Simulation summary

Q: What does r2SCAN+rVV10 give for the etch step (*Ge)GeF3 + HF(g) + HF(g) → *GeH + GeF4(g) + HF(g) (HF breaking the last Ge-Ge back bond, with a second HF as the proton's relay; once the site has reacted with 2 HF) on H-terminated Ge(111) (one H per surface Ge atom) (1.25 nm² cell) (remark: not checked against measurements)?
A: The co-adsorption energy of the two reactant molecules (negative if bound) is -0.93 eV and the ΔE_rxn (separated reactants → separated products, best site found) is 0.21 eV.

Q: What does RPBE//r2SCAN+rVV10 give for the etch step (*N)2(*NH)SiF + HF(g) + NH3(g) → (*N)(*NH)SiF2 + *NH + NH3(g) (HF breaking the Si-N back bond (to *N), with NH3 as the proton's relay) on amorphous Si3N4 with 4.3 NH2 and 4.3 NH per nm² (at the Si that starts bonded to F at 1.61, N at 1.70, N at 1.78 and N at 1.82 Å, whose 1.78 Å bond breaks, 1.16 nm² cell) (remark: not checked against measurements; one patch of a glass that a learned potential made; one site of one small amorphous model; the surface is metastable, as it has a lower form)?
A: The co-adsorption energy of the two reactant molecules (negative if bound) is -0.78 eV and the ΔE_rxn (separated reactants → separated products, best site found) is -1.71 eV.

Task: estimate the rev-vdW-DF2//r2SCAN+rVV10 result for the reaction O-Mn(C5H5)* + H2O + H2O → O-Mn(OH)* + CpH + H2O (co-reactant's ligand exchange; following O-H* + MnCp2 → O-Mn(C5H5)* + CpH; the grafted Mn is bonded to one O and one OH of the surface) on OH-terminated α-cristobalite SiO2(101), 4.9 single SiOH/nm² (1.63 nm² cell) (remark: not checked against measurements; the reference surface isn't in its lowest form; the reference surface relaxed to a lower form).
Answer: co-adsorption energy of both molecules before reaction, negative if bound -1.56 eV